Simulation summary

crystal	space group	system	method	remark	result	experimental value
hcp Zn	P63/mmc	+2.4% biaxial strain in the (0001) plane	DFT (PBEsol)	-	ħω_p (directional average) 9.326 eV; ħω_p,ab 8.156 eV; intraband plasma energy for polarisation parallel to the c axis 11.31 eV; ρ × λ (directional average) 8.232 10⁻¹⁶ Ω m²; basal-plane ρλ 9.874 10⁻¹⁶ Ω m²; ρ_0λ along c 6.177 10⁻¹⁶ Ω m²	unstrained Zn (P63/mmc): plasma energy 10.01 eV, plasma energy 10 eV
rock-salt scandium monoarsenide	-	-	DFT (PBEsol)	-	ħω_p (directional average) 3.124 eV; ρ × λ (directional average) 37.56 10⁻¹⁶ Ω m²; ν (Hill average) 0.245; longitudinal acoustic velocity (polycrystalline average) 5.800 km/s; S-wave velocity of the polycrystalline material 3.369 km/s; elastic Debye temperature θ_D 411.3 K	-
rock-salt lanthanum monoantimonide	-	-	DFT (PBEsol)	doubtful	ħω_p (directional average) 1.667 eV; ρ × λ (directional average) 91.17 10⁻¹⁶ Ω m²	-
Cu3Au-type Cu3Pt	-	at a pressure of 12 GPa	DFT (PBEsol)	-	ħω_p (directional average) 6.832 eV; ρ × λ (directional average) 8.165 10⁻¹⁶ Ω m²	-
rock-salt scandium monophosphide	#225	-	DFT (r2SCAN)	-	ħω_p (directional average) 2.704 eV; ρ × λ (directional average) 49.02 10⁻¹⁶ Ω m²; ν (Hill average) 0.222; longitudinal acoustic velocity (polycrystalline average) 7.638 km/s; S-wave velocity of the polycrystalline material 4.565 km/s; elastic Debye temperature θ_D 565.6 K	-
LaIn3	Pm-3m	-	DFT (PBEsol)	-	ħω_p (directional average) 5.797 eV; ρ × λ (directional average) 11.86 10⁻¹⁶ Ω m²	-
rock-salt scandium monoantimonide	-	-	DFT (r2SCAN)	-	ħω_p (directional average) 2.638 eV; ρ × λ (directional average) 49.56 10⁻¹⁶ Ω m²; ν (Hill average) 0.257; longitudinal acoustic velocity (polycrystalline average) 4.798 km/s; S-wave velocity of the polycrystalline material 2.744 km/s; elastic Debye temperature θ_D 308.6 K	-
gray antimony (Sb)	-	at a pressure of 1.5 GPa	DFT (r2SCAN)	-	ħω_p (directional average) 2.768 eV; ħω_p,ab 3.148 eV; intraband plasma energy for polarisation parallel to the c axis 1.777 eV; ρ × λ (directional average) 68.64 10⁻¹⁶ Ω m²; basal-plane ρλ 54.19 10⁻¹⁶ Ω m²; ρ_0λ along c 147.0 10⁻¹⁶ Ω m²	-